Computed values

According to DFT (r2SCAN), CuSiTe2 (#156) has an E_form of 0.07 eV/atom.